DFT results

BEEF-vdW run on Cs2KMoF6 in Fm-3m, #225 finished: ΔH_f = -2.82 eV atom⁻¹
DFT-HSE06 run on TiWGe2Si2 in F222, #22 finished: ΔH_f = -0.27 eV atom⁻¹
DFT-r2SCAN run on Ca2Al2S5 in Ima2 finished: ΔH_f = -1.73 eV atom⁻¹
vdW-DF3-opt1 run on Y2ScGaN4 in Pmmm, #47 (remark: doubtful: it includes the strain energy of another functional's geometry) finished: ΔH_f = -1.44 eV atom⁻¹
DFT-PBEsol run on Ba2Mg2Bi2O in P63/mmc, #194 finished: ΔH_f = -1.33 eV atom⁻¹
DFT-r2SCAN run on Hg4SSeTe2 in P-42m, #111 finished: ΔH_f = -0.20 eV atom⁻¹
DFT-r2SCAN run on As5P3 in P3m1, #156 (remark: doubtful: it includes the strain energy of another functional's geometry) finished: ΔH_f = 0.05 eV atom⁻¹
r²SCAN+SOC run on Ag2SnH6 in P-3m1 finished: ΔH_f = 0.46 eV atom⁻¹
DFT-HSE06 run on Ti2TaSn in P4/mmm, #123 finished: ΔH_f = -0.29 eV atom⁻¹
r²SCAN+SOC run on MgZrCu in P4/nmm, #129 finished: ΔH_f = -0.11 eV atom⁻¹
PET-MAD-S 1.6 (machine-learned potential) run on LuSeF in P63/mmc finished: ΔH_f = -3.02 eV atom⁻¹
DFT-HSE06 run on Mg4GeSe5 in I4/m, #87 finished: ΔH_f = -1.14 eV atom⁻¹
MACE-MPA-0 (machine-learned potential) run on MoNb2N3 in P63/mmc finished: ΔH_f = -0.76 eV atom⁻¹
DFT-r2SCAN run on Ga7NAs6 in R3m, #160 finished: ΔH_f = -0.33 eV atom⁻¹
rev-vdW-DF2 run on Cu2ZnSiS4 in Pmn21 (remark: doubtful: it includes the strain energy of another functional's geometry) finished: ΔH_f = -0.64 eV atom⁻¹
DFT-PBEsol run on VPd in P4/mmm, #123 finished: ΔH_f = -0.22 eV atom⁻¹
DFT-HSE06 run on MgTiRhTl in F-43m finished: ΔH_f = -0.29 eV atom⁻¹
DFT-PBEsol run on Ti6RhNi in Pm-3, #200 finished: ΔH_f = -0.33 eV atom⁻¹
MACE-MPA-0 (machine-learned potential) run on EuVNiAs2 in I-4m2, #119 (remark: doubtful: it relaxed to a cell whose proportions differ from the given one's by over 8%) finished: ΔH_f = -0.71 eV atom⁻¹
DFT-PBEsol run on LaHgSbO in P4/nmm finished: ΔH_f = -1.65 eV atom⁻¹
PET-OMAD-S (machine-learned potential) run on BaMg3C4N8 in R-3m, #166 finished: ΔH_f = -0.64 eV atom⁻¹
DFT-HSE06 run on MgHf2Sn in P4/mmm, #123 (remark: doubtful: it includes the strain energy of another functional's geometry) finished: ΔH_f = -0.18 eV atom⁻¹
MACE-MPA-0+D3(BJ) (machine-learned potential) run on InGa2S2Se in Cm, #8 finished: ΔH_f = -0.57 eV atom⁻¹
PET-OMat-S (machine-learned potential) run on In4GaAsP4 in R3m, #160 finished: ΔH_f = -0.24 eV atom⁻¹
SCAN+rVV10 run on Ga2SnGeSe2 in R3m, #160 finished: ΔH_f = -0.30 eV atom⁻¹
DFT-PBEsol run on Mg3BAsO3 in P63/mmc finished: ΔH_f = -1.95 eV atom⁻¹
MS0 run on Al5NP3As in R3m, #160 (remark: doubtful: it includes the strain energy of another functional's geometry) finished: ΔH_f = -0.69 eV atom⁻¹
MACE-MPA-0 (machine-learned potential) run on SrCaMgPAs in Cmc21, #36 finished: ΔH_f = -1.08 eV atom⁻¹
DFT-r2SCAN run on NaLi3B2F10 in C2/m finished: ΔH_f = -3.13 eV atom⁻¹
r²SCAN+rVV10 run on Sc4As3S in Cmmm, #65 (remark: doubtful: it includes the strain energy of another functional's geometry) finished: ΔH_f = -1.79 eV atom⁻¹
r²SCAN+SOC run on In3GaP2Sb2 in C2/m finished: ΔH_f = -0.01 eV atom⁻¹
OFR2 run on SrZn2Ge2 in C2/m, #12 (remark: doubtful: it includes the strain energy of another functional's geometry) finished: ΔH_f = -0.41 eV atom⁻¹